Simulation summary

DFT-HSE06 run on PtIrTe6 (10-10) surface (R-3), 9.4-Å-thick slab finished: computed band gap = 0.00 eV
HISS run on MnN (manganese mononitride) (I4/mmm), O_N defect, substitution level 1/16 finished: highest spin moment of any atom = 3.752 Bohr magnetons
TM run on In4S3Se3 (100) surface (C2), 14.7-Å-thick slab (remark: doubtful: it includes the strain energy of another functional's geometry) finished: E_surf = 0.43 J m⁻²
HISS run on sphalerite zinc selenide, Rh_Zn defect, substitution level 1/16 finished: computed largest gap near EF = 2.351 eV, computed energy gap between occupied and unoccupied states = 2.351 eV, total magnetic moment per cell = 3 Bohr magnetons, highest spin moment of any atom = 2.009 Bohr magnetons; vs measured: undoped ZnSe (F-43m): band gap 2.58 eV (298 K)
r2SCAN+D3(BJ)-ATM+SOC run on In3Se2S2 (R3m), P_S defect (site 1 of 2), substitution level 1/8 finished: density of states N(E) averaged over approximately EF ± 0.4 eV = 0.191 states/eV per atom
optPBE-vdW run on Au2NiSc3 (P4/mmm), Pt_Ni defect, substitution level 1/4 (remark: doubtful: it includes the strain energy of another functional's geometry) finished: ΔE_sub = -1.54 eV
HSE03 run on Si2GeSn (P3m1) finished: computed largest gap near EF = 0.254 eV, computed energy gap between occupied and unoccupied states = 0.254 eV
MACE-MPA-0 (machine-learned potential) run on Al2Ag2Ba (I4/mmm) finished: Hill-averaged shear modulus GH = 17.75 GPa, Young's modulus E in the Hill approximation = 46.07 GPa, C11 = 67.02 GPa, C12 = 22.96 GPa, C13 = 29.86 GPa, C33 = 45.93 GPa
DFT-PBEsol run on Fe5B2Si (I4/mcm), C_B defect, substitution level 1/8 (remark: doubtful: it relaxed to a cell whose proportions differ from the given one's by over 8%) finished: density of states N(E) averaged over approximately EF ± 0.4 eV = 0.922 states/eV per atom, spin polarisation near the Fermi level = -38.61 %, total magnetic moment per cell = 30.73 Bohr magnetons, highest spin moment of any atom = 1.896 Bohr magnetons
DFT-PBEsol run on MoWGe4 (110) surface (P4/mmm), 11.7-Å-thick slab finished: density of states N(E) averaged over approximately EF ± 0.2 eV = 0.627 states/eV per atom
DFT-r2SCAN run on Zn2Mg2CsAs3 (P-4m2), neutral As_Mg defect, simulation box of 32 atoms finished: total magnetic moment per cell = 0.987 Bohr magnetons, highest spin moment of any atom = 0.281 Bohr magnetons
DFT-HSE06 run on Si2CN4 (Aea2), Ni_Si defect, 25% Ni doping (remark: doubtful: the run may have ended in a false, metastable or unconverged electronic or spin state) finished: total magnetic moment per cell = 2 Bohr magnetons